First-principles data

Task: estimate the r2SCAN with HSE06 band edges result for H at an interstitial site (H_i) in zinc-blende GeSi [F-43m].
Answer: zero-phonon energy for hole capture at a centre of charge 0 0.75 eV, lattice relaxation energy for hole capture by the 0 charge state 0.10 eV, mean phonon energy of the q → q + 1 hole-capture transition with q = 0 41 meV, lower bound on the Huang–Rhys factor S for hole capture in charge state 0 2.5, classical barrier ΔE_b for non-radiative hole capture in the 0 charge state 1.02 eV and luminescence band maximum for radiative capture of a hole by the defect with charge 0 0.65 eV

Task: estimate the hybrid DFT (HSE06) result for Ga on Hf's site next to Ta on Hf's site in HfZrO4 [Pc] (an ordered alloy) (remark: some electrons of Ga_Hf–Ta_Hf(-5) may be the host's own; Ga_Hf–Ta_Hf(-5) may not be converged; the host may rearrange around Ga_Hf–Ta_Hf(-5)).
Answer: spin magnetic moment in the -5 charge state 1 μB

Task: estimate the r2SCAN with HSE06 band edges result for a F-for-O substitution (F_O) in monoclinic KZr(HPO4)(PO4) [P2/c] (Wyckoff site 4g, x = 0.25, y = 0.29, z = 0.21, growth conditions minimizing the defect's E_form).
Answer: E_form at the VBM (q = +1) -2.58 eV and E_form at the VBM (q = -1) 6.73 eV

Task: estimate the r2SCAN+rVV10 with HSE06 band edges result for a Sb-for-Sn substitution (Sb_Sn) in orthorhombic Cu2CdSnTe2S2 [Fmm2].
Answer: charge-state transition level (+1/0) referenced to the VBM 0.27 eV, charge-state transition level (+1/0) under the CBM 0.29 eV, charge-state transition level (0/-1) referenced to the VBM 0.47 eV and charge-state transition level (0/-1) under the CBM 0.09 eV

Task: estimate the r2SCAN with HSE06 band edges result for a Sn vacancy (V_Sn) in orthorhombic ZnSnAsP [I212121].
Answer: zero-phonon line (ZPL) for electron capture at q = +2 0.91 eV, lattice relaxation energy for electron capture by the +2 charge state 0.20 eV, photoluminescence peak energy for radiative recombination of a conduction-band electron with the defect in charge state +2 0.71 eV and PL FWHM (300 K, electron capture, initial charge +2) 0.25 eV

Task: estimate the DFT (r2SCAN) result for the (110) surface of YbRh [Pm-3m] (ending in YbRh over YbRh).
Answer: direction-averaged surface stress (tensile positive) 1.7 N/m

Q: What does hybrid DFT (HSE06) give for the (010) orthorhombic Ba3CaSn2 surface [Ibam] (terminated by Ba over Sn, from the bulk band edges)?
A: The electron affinity is 1.63 eV.

Task: estimate the r2SCAN with HSE06 band edges result for a Tb-for-Ca substitution (Tb_Ca) in rhombohedral Ca3N2 [R-3c] (defect formation energy minimized over growth conditions) (remark: further charges may be stable).
Answer: E_form at the VBM (q = +1) -0.93 eV and E_form at the VBM (q = 0) 0.76 eV

Task: estimate the r2SCAN+U result for the (11-1) thortveitite-type Mn2P2O7 surface [C2/m] (terminated by half a layer of O over O and Mn).
Answer: E_surf 0.92 J/m^2

Task: estimate the r2SCAN with HSE06 band edges result for a Si-for-vanadium substitution (Si_V) in triclinic AlVO4 [P-1] (Wyckoff position 2i (0.2, 0.1, 0.84)) (remark: further charges may be stable).
Answer: no. of unpaired e⁻ (charge 0) 1 and no. of unpaired e⁻ (charge -1) 0.00

Task: estimate the r2SCAN with HSE06 band edges result for As on Ga's site in CuAu-ordered GaAlAs2 [P-4m2].
Answer: zero-phonon line (ZPL) for electron capture at q = +1 1.03 eV, lattice relaxation energy for electron capture by the +1 charge state 0.17 eV, average vibrational quantum for electron capture by a centre of charge +1 30 meV, lower limit of the Huang-Rhys parameter for electron capture at q = +1 5.7, classical barrier for electron capture by multiphonon emission at a center of charge +1 1.07 eV and photoluminescence peak energy for radiative recombination of a conduction-band electron with the defect in charge state +1 0.86 eV

Task: estimate the DD-RSH-CAM result for Te vacancy in BaGeTeO6 [P312].
Answer: charge-state transition level (+3/+2) referenced to the VBM 1.77 eV, charge-state transition level (+3/+2) under the CBM 5.28 eV, charge-state transition level (+2/+1) referenced to the VBM 3.63 eV, charge-state transition level (+2/+1) under the CBM 3.42 eV, charge-state transition level (-1/-2) referenced to the VBM 5.08 eV and charge-state transition level (-1/-2) under the CBM 1.98 eV